First-principles data

When Mg$_3$HgO$_4$ (space group Cmmm, #65) is calculated with LDA, the calculated band gap is 0.78 eV.
When ZrW$_2$S$_5$Se (space group Cm, #8) (4.5 GPa) is calculated with r²SCAN+rVV10, the lattice constant a is 12.91 Å, the lattice constant b is 3.296 Å, the lattice constant c is 8.253 Å, the density is 6.929 g/cm³, the mean distance to the nearest neighbour is 2.439 Å and the shortest distance from Zr to its first shell of neighbours is 2.447 Å.
When Ta3W2Mo (space group P3m1) is calculated with EAM (force field), the lowest optical phonon at the zone centre (negative if imaginary) is 113.5 cm⁻¹.
When ZrRuAl (space group P$\bar{6}$2m, #189) is calculated with HSE06 (remark: doubtful: it includes the strain energy of another functional's geometry), the formation energy is -0.76 eV per atom.
We ran PBEsol on GaAl$_5$As$_6$ (space group P$\bar{4}$m2, #115) and found that its volume is 22.9 Å³ per atom.
We ran PBEsol on AuPd2 (space group Immm) and found that its transverse speed of sound in a polycrystal is 1.736 km/s and its elastic Debye temperature is 235.4 K.
We ran r2SCAN on CdIn2S2Se2 (space group C2) and found that its hole mass (harmonic mean over directions) is 0.414 m_e.
When Sc$_3$HfZn$_4$ (space group P4/mmm, #123) is calculated with MACE-MPA-0 (machine-learned potential), the volume is 18.4 Å³ per atom.
We ran r2SCAN on CsLiAu$_2$F$_8$ (space group Imm2, #44) and found that its formation energy is -1.86 eV per atom.
When Mn$_3$Rh (space group Pm$\bar{3}$m, #221) (+2.25% equibiaxial strain in (001)) is calculated with PBEsol (remark: doubtful), the magnetic moment is 0.36 μB per atom.
We ran HSE06 on TiNb$_2$AlC$_2$ (space group P6$_3$/mmc, #194) and found that its calculated band gap is 0.00 eV.
When SnPbGe$_2$ (space group Pmc2$_1$, #26) is calculated with AM05, the density of states within about 0.2 eV of the Fermi level is 0.092 states/eV per atom.